Simulation summary

tetragonal SbTaTi in I4/mmm
functional: r²SCAN+SOC
D(E) averaged from about 0.2 eV below to about 0.2 eV above EF: 0.554 states/eV per atom

SrNiSi2 in R3m, (11-20) surface, 9.7 Å film
functional: mBEEF
remark: doubtful
D(E) averaged from about 0.2 eV below to about 0.2 eV above EF: 0.448 states/eV per atom

Sc2Pt4AlGe in Amm2, (010) surface, 8.8 Å film
functional: DFT-HSE06
D(E) averaged from about 0.2 eV below to about 0.2 eV above EF: 0.304 states/eV per atom

Au8Ag in I4/mmm, (110) surface, 12.2 Å film
functional: DFT-r2SCAN
D(E) averaged from about 0.2 eV below to about 0.2 eV above EF: 0.289 states/eV per atom

trigonal CN2Nb2Zr(10-10) in P-3m1, 10.9 Å slab
functional: DFT-HSE06
D(E) averaged from about 0.2 eV below to about 0.2 eV above EF: 0.235 states/eV per atom

IrNiSrZn, slab cut parallel to the (11-20) plane, ~8 Å thick, outermost Ir replaced by Ru
functional: DFT-PBEsol
D(E) averaged from about 0.2 eV below to about 0.2 eV above EF: 0.875 states/eV per atom
spin polarisation near the Fermi level: -22.59 %
maximum atom-resolved spin moment: 0.438 Bohr magnetons

tetragonal Ni4Si(110) in I4/m, 11.5 Å slab
functional: r²SCAN+rVV10
remark: doubtful: the average over energy may be far from the value at the Fermi level itself, and can even change the other way
D(E) averaged from about 0.2 eV below to about 0.2 eV above EF: 1.301 states/eV per atom

tetragonal Au2NiZn(110) in P4mm, 6.0 Å slab
functional: DFT-r2SCAN
D(E) averaged from about 0.2 eV below to about 0.2 eV above EF: 0.476 states/eV per atom